Simulation summary

- orthorhombic Sc$_{15}$RhMo$_{8}$O$_{48}$ (Fmm2, #42): r2SCAN crystal density 4.59 g/cc, energy relative to competing phases 50 meV per atom, E$_{coh}$ per atom 6.39 eV per atom
- orthorhombic La$_{5}$RhGa$_{2}$ (Pbam, #55): r2SCAN crystal density 6.57 g/cc, energy relative to competing phases 6 meV per atom, E$_{coh}$ per atom 4.44 eV per atom, density of states at the Fermi level 0.88 per eV per atom
- CdBe2Te3 (Fdd2): r2SCAN+rVV10 crystal density 5.46 g/cc, energy relative to competing phases 34 meV per atom, E$_{coh}$ per atom 3.20 eV per atom
- orthorhombic SrAl$_{2}$SiO$_{3}$N$_{2}$ (P2$_{1}$2$_{1}$2$_{1}$, #19): r2SCAN crystal density 3.59 g/cc, energy relative to competing phases 112 meV per atom, E$_{coh}$ per atom 5.97 eV per atom; vs measured: density = 3.701 g/cm³ (orthorhombic, calculated from lattice parameters)